First-principles data

With r²SCAN+rVV10, we obtain for the etch step (*Ge)(*Si)(*SiCl)GeCl + HCl(g) → (*Ge)(*Si)GeCl2 + *SiHCl (HCl breaking the Ge-Si dimer bond) on Cl/Si$_{0.5}$Ge$_{0.5}$(100)-(2×1) at a coverage of one Cl on each dimer atom (at the Ge that starts bonded to Cl at 2.16, Si at 2.41, Si at 2.47 and Ge at 2.44 Å, whose 2.47 Å bond breaks, 1.22 nm² cell) (remark: one random arrangement of the alloy) a Ge-Cl distance at the transition state (a bond that the reaction forms) of 2.61 Å, a Si-H distance at the transition state (a bond that the reaction forms) of 1.88 Å, a chlorine–hydrogen separation in the transition state for the bond that breaks of 1.48 Å, a germanium–silicon separation in the transition state for the bond that breaks of 3.01 Å and a lower limit for the imaginary reaction-coordinate frequency of the activated complex of 748 1/cm.

With r²SCAN+rVV10, we obtain for the etch step (*Ge)2(*GeCl)GeCl + HCl(g) → (*Ge)2GeCl2 + *GeHCl (HCl breaking the Ge-Ge dimer bond) on mono-Cl-terminated Ge(100)-(2×1) (one Cl bonded to each dimer atom) (in-plane supercell area: 1.28 nm2) a Ge-Cl separation at the saddle point (bond formed in the reaction) of 2.51 Å, a Ge-H separation at the saddle point (bond formed in the reaction) of 1.99 Å, an interatomic Cl-H distance in the activated complex (bond cleaved by the reaction) of 1.40 Å, a Ge-Ge distance at the transition state, a bond that the reaction breaks of 3.12 Å and a lower bound on the barrier's imaginary frequency along the reaction coordinate at the transition state of 422 1/cm.